Compound & Case & Functional & Remark & Switching barrier [meV per formula unit] \\
\hline
wurtzite Zn0.67Mg0.33O with aluminum substituted on 8.33% of cation sites and a compensating cation-vacancy concentration of 4.17% of cation sites & zero stress, single Zn26Mg16Al4O48 SQS, lowest-energy unconstrained switching path found, 48 f.u. reversed & r2SCAN+rVV10 & not checked against measurements & 21.1 \\
wurtzite-structure AlN containing 25 at.% calcium and 25 at.% tin relative to total cations & zero stress, single Al24Ca12Sn12N48 SQS, lowest-energy unconstrained switching path found, 48 f.u. reversed & HSE06 on r2SCAN+rVV10 geometries & not checked against measurements & 55.7 \\
polar Pca2₁ phase of Hf0.75Zr0.25O2 with 6.25 cat.% Ca and compensating vacancies on 3.12% of O sites & zero stress, single Hf23Zr7Ca2O62 SQS, lowest-energy unconstrained switching path found, 32 f.u. reversed & r2SCAN+rVV10 & not checked against measurements & 26.1 \\
o-Hf0.5Zr0.5O2 (Pca2₁, polar) & biaxially strained (+2%) (101) film, single Hf16Zr16O64 SQS, coherent polarization reversal by exchange of the polar and nonpolar spacer layers & DFT (PBEsol) & not checked against measurements; another path to the same state is lower & 80.8 \\